The removal of one surface atom as ZnF2(g) on fluorinated wurtzite ZnO(0001) surface with an initial bridging F coverage of 5.6 nm⁻² and 2.8 O atoms per nm² each replaced by 2 F atoms (in-plane supercell area: 1.08 nm2) was studied in RPBE//r2SCAN+rVV10 (remark: not checked against measurements; a rebuilt layer, which a real surface needn't reach; an upper bound; the polar slab has an unscreened field), where its removal energy at the easiest site found, with any ligands taken from the surface equals 2.06 eV.

Within rev-vdW-DF2, the band of the O-H stretch of hydrogen-bonded OH bonded to Hf and Si (one mode per cell) at the reacting site before the step O-H* + O-HfCl3* → (O)2HfCl2* + HCl (earlier: HfCl4 binds at O-H and loses Cl as HCl) on a-SiO₂ (4.1 OH/nm²) (slab model with a cell area of 1.5 nm²) (remark: not checked against measurements; one small patch, and a learned potential made the glass) is found to have an IR intensity per cell with the field normal to the surface of 98 km/mol.

An ordered monolayer of the aminosilane C15H35NSi (O-H* + R-SiMe2(NMe2) → O-SiMe2R* + HNMe2, R = undecyl) on hydroxylated α-Al₂O₃(0001) slab with 15.3 bridging OH per nm² of surface (molecules packed at 2.56 per nm², 2 to a cell) was studied in BEEF-vdW on rev-vdW-DF2 geometries (remark: not checked against measurements), where its per-molecule reaction energy ΔEr (from the uncoated surface and gaseous reactant, ΔEr < 0 favorable) equals -0.71 eV.

Ti(OiPr)4 adsorbed on hydroxylated monoclinic HfO2(-111), with 2.3 terminal OH, 2.3 bridging OH and 2.3 H2O per nm² (molecular adsorption, coverage 0.57 nm⁻²) was studied in r2SCAN+rVV10 (remark: a bond of the surface opens), where its length of the shortest adsorbate-to-surface Ti-O bond equals 2.05 Å, its length of the shortest adsorbate-to-surface O-Hf bond equals 2.21 Å, its shortest O-H···O hydrogen bond length, from surface H to acceptor O equals 1.66 Å, its largest-magnitude change in Ti-O bond length on adsorption (signed) equals 0.207 Å, its largest-magnitude change in C-O bond length on adsorption (signed) equals 0.042 Å and its largest-magnitude change in C-H bond length on adsorption (signed) equals -0.015 Å.

An In atom (bonded to 5 O at 2.03 to 2.29 Å) in amorphous In-Zn mixed oxide with a molar In-to-Zn ratio of 5:1 (quenched sample no. 2, free of defects) was studied in LAK on r2SCAN geometries (remark: such values missed their lab check, which had only other elements; a learned potential made the glass), where its QCC C_Q for In-115 equals 287 MHz.

CoCp2 adsorbed on hydroxylated hexagonal La2O3(0001), with 10.0 OH per nm² (molecular adsorption, coverage 0.83 nm⁻²) was studied in r2SCAN+rVV10 (remark: not checked against measurements; one of several forms of this termination; the surface is metastable, as it has a lower form), where its adsorption energy, negative when adsorption is favourable equals -0.78 eV.

An inhibitor layer of aniline (bound by aniline → C6H6N* + H*, opening a bond of the surface) on Si(100)-(2×1) with two H per dimer, one on each dimer atom (1.18 nm² surface unit cell, packing density 0.8 molecules/nm²) was studied in r2SCAN+rVV10 (remark: this layer may not form), where its mean d_N-Si at the adsorbate-surface interface equals 1.74 Å, its Bader charge of the largest adsorbed moiety of a molecule, averaged over the molecules equals -0.79 e and its dipole moment change per cell with respect to the uninhibited surface (positive end outward = positive) equals 0.04 e Å.

Within RPBE//rev-vdW-DF2, the reaction Mo((CH3)3CN)2(N(CH3)2)2* → Mo((CH3)3CN)(N(CH3)2)2* + (CH3)3CN* on Mo(110) precovered with 9.1 O per nm² (periodic surface cell of 1.75 square nanometres) (remark: this method puts whole depositions too far uphill; the layer rearranges into a higher form than its reference, and a lower one may exist) is found to have a ΔE of reaction with adsorbates at infinite separation of -2.90 eV.

Within r2SCAN+rVV10, a freestanding (001)-oriented Hf₀.₅Zr₀.₅O₂ thin film 4 cation layers thick, cut from the ferroelectric orthorhombic Pca2_1 phase (polar c axis, alternating Hf and Zr planes, 2 H₂O adsorbed on each surface per 26 Å² cell, surfaces labeled by the as-cut polarization) (remark: not checked against measurements) is found to have an energy of the parent bulk crystal relative to the bulk monoclinic (P21/c) phase of 39.3 meV per cation.

Within PBE0-D3(BJ)//ωB97X-D3(BJ), the gas-phase dissociation HfF4(OMe2) → HfF4 + Me2O (remark: not checked against measurements) is found to have a bond dissociation energy at 0 K of 0.82 eV.

Ba₂TiO₄ in the Ruddlesden-Popper structure ((001) film, -2% epitaxial strain, I4/mmm structure) was studied in HSE06 on r2SCAN+rVV10 geometries (remark: not checked against measurements), where its calculated E_gap equals 3.42 eV.

An O atom (bonded to 2 In, 1 Ga and 1 Zn; 3.57 Å from the defect) at interstitial H (charge +1; as a hydroxyl; nearest metals Ga at 2.4 Å, In at 2.6 Å, In at 2.7 Å, In at 2.8 Å and In at 3.1 Å) in amorphous In-Ga-Zn oxide (In:Ga:Zn = 2:1:3) was studied in DFT (r2SCAN) (remark: not checked against measurements; a learned potential made the glass; without the cell's charged background, about 0.2 eV higher per unit of positive charge; with the core hole its sign may differ), where its initial-state O 1s core-level shift (CLS) from the mean O binding energy in the defect-free film equals -0.17 eV and its O 1s BE shift (initial state only, same atom, defective minus pristine) equals 0.01 eV.